We ran LDA on PBEsol geometries on randomly placed F atoms on Si sites in NiSi [Pnma] (12.0 per 100 lattice sites, or 24% of the Si sites) (remark: the lattice partly rebuilt itself on relaxing; a cell changed shape, which a film might not allow; not fully relaxed) and found that its density of states at the Fermi level is 0.40 states/(eV atom).
We ran r2SCAN on PBEsol geometries on randomly placed Re atoms on Rh sites in Rh [Fm-3m, no. 225] (defect-to-lattice-site ratio 12.0:100) and found that its density of states at the Fermi level is 1.0 states/(eV atom).
When a free-standing 2.91 nm thick (10-10) film of Cu2Al3 [P-3m1] (25 atomic layers, both faces Al-terminated) is calculated with PBEsol on rescaled r2SCAN geometries, the density of states at the Fermi level is 0.281 states/(eV atom).
We ran RPBE on rescaled r2SCAN geometries on a free-standing 1.3 nm thick (0001) film of TaN (tantalum nitride) [P-6m2, no. 187] (9 atomic layers, Ta-terminated on both sides, ordered F adlayer of 6.7 atoms/nm² on the top surface) (remark: a slightly lower magnetic state may exist) and found that its Fermi-level DOS normalized per conductor atom is 0.233 states/(eV atom).
When a free-standing 0.44 nm diameter [0001] nanowire of Pd-Al compound Pd2Al3 [P-3m1, no. 164] (Al3Pd2 per period, 5 atoms in total) is calculated with DFT-r2SCAN, the density of states at the Fermi level is 0.273 states/(eV atom).
We ran PBEsol + non-self-consistent spin-orbit coupling on rescaled r2SCAN geometries on a free-standing 4.01 nm thick (110) film of Ru-Al compound RuAl [Pm-3m, no. 221] (19-layer slab) (remark: a slightly lower magnetic state may exist) and found that its density of states at the Fermi level is 0.829 states/(eV atom).
We ran LDA on PBEsol geometries on amorphous Ni3Si (melt-quenched, begun with parallel moments) (remark: one sample is partly crystalline; a learned potential made the glass) and found that its density of states at the Fermi level is 0.71 states/(eV atom) and its energy above the Pm-3m crystal is 0.148 eV/atom.
We ran PBEsol + non-self-consistent spin-orbit coupling on rescaled r2SCAN geometries on a free-standing 0.48 nm diameter [110] nanowire of OsSi [Pm-3m] (6 atoms per repeat, as Os3Si3) (remark: partly reconstructed from the ideal cut) and found that its density of states at the Fermi level is 0.964 states/(eV atom).
We ran RPBE on rescaled r2SCAN geometries on a free-standing 0.57 nm diameter [010] nanowire of Ni2Si (nickel silicide) [Pnma, no. 62] (Ni6Si3 per period, 9 atoms in total) (remark: functionals differ widely on its moments) and found that its density of states at the Fermi level is 0.862 states/(eV atom).
When a free-standing 0.45 nm thick (0001) film of Re [P6_3/mmc, no. 194] (2-layer slab) is calculated with DFT-r2SCAN, the density of states at the Fermi level is 1.16 states/(eV atom).
When a free-standing 1.76 nm thick (101) film of Ta2Si [I4/mcm] (27 atomic layers, both faces Ta-terminated and cut 0.34 Å above the next Si layer) is calculated with PBEsol + non-self-consistent spin-orbit coupling on rescaled r2SCAN geometries, the density of states at the Fermi level is 0.559 states/(eV atom).
When a free-standing 0.49 nm diameter [010] nanowire of Cu-Al compound Cu3Al [Pmmn, no. 59] (stoichiometry Al2Cu6, 8 atoms per cell along the wire, b longer than a) is calculated with DFT-r2SCAN (remark: magnetic here, unlike the bulk, perhaps spuriously; another spin state competes), the density of states at the Fermi level is 0.249 states/(eV atom).
When antisite disorder in RhSi (rhodium silicide) [Pnma, no. 62] (degree of long-range order η = 0.50, 1 for perfect order, 0 for a random alloy) is calculated with LDA on PBEsol geometries (remark: the lattice partly rebuilt itself on relaxing; a cell changed shape, which a film might not allow; not fully relaxed), the density of states at the Fermi level is 0.38 states/(eV atom) and the E − E_perfect per atom is 0.284 eV/atom.
We ran DFT-PBEsol on randomly placed F atoms on N sites in ZrN (zirconium nitride) [Fm-3m, no. 225] (2.9 defects per 100 lattice sites, i.e. 6% of the N sublattice) and found that its density of states at the Fermi level is 0.33 states/(eV atom).
We ran LDA on PBEsol geometries on randomly placed Mg atoms on Al sites in Cu-Al compound CuAl2 [I4/mcm, no. 140] (2.9 defects per 100 lattice sites, i.e. 4% of the Al sublattice) and found that its density of states at the Fermi level is 0.34 states/(eV atom).
We ran r2SCAN on PBEsol geometries on Ru45Si30N25 in amorphous form (melt-and-quench method) (remark: its elements have begun to separate, so it may depend on the cell's size; not fully relaxed; a learned potential made the glass) and found that its density of states at the Fermi level is 0.45 states/(eV atom).